SOGGA run on (10-11)-oriented La4Ga2Al surface in R-3m, 13.3 Å thick layer finished: work function = 2.72 eV
r2SCAN-L run on CaRh2GaGe in P4/nmm, (100) surface, 8.3 Å film finished: work function = 3.89 eV